First-principles data

## mixed-dimer (2×4) reconstruction of clean InP(001), neutral Be atom on In's site, 2.77 nm² cell
r2SCAN+rVV10 results
average length of the bonds to the host lattice formed by beryllium in the topmost atomic plane: 2.42 angstrom
mean length of the Be atom's bonds to the host (in the second atomic layer (a fourfold site next to two cations)): 2.40 Å
mean length of the Be atom's bonds to the host (in the second atomic layer (a threefold site next to one cation)): 2.29 Å
mean length of the Be atom's bonds to the host (in the fourth atomic layer): 2.22 Å
average bond length between a Be atom in the sixth atomic layer and its host neighbors: 2.24 angstrom

## clean GaN(0001)-2×2 with Ga adatoms, neutral Be atom on Ga's site, 1.05 nm² cell
r2SCAN+rVV10 results
remark: the polar slab has an unscreened field
mean length of the Be atom's bonds to the host (in an adatom's place): 2.27 Å
mean length of the Be atom's bonds to the host (in the top atomic layer (a threefold site)): 1.71 Å
mean Be–host bond distance with Be in the 3rd atomic layer: 1.83 angstrom
mean length of the Be atom's bonds to the host (in the fifth atomic layer): 1.82 Å

## clean GaAs(001)-c(4×4)β, neutral Be atom on Ga's site, 1.28 nm² cell
r2SCAN+rVV10 results
mean Be–host bond distance with Be in the 3rd atomic layer: 2.23 angstrom
mean length of the Be atom's bonds to the host (in the fifth atomic layer): 2.29 Å
mean length of the Be atom's bonds to the host (in the seventh atomic layer): 2.27 Å
mean length of the Be atom's bonds to the host (in the ninth atomic layer): 2.28 Å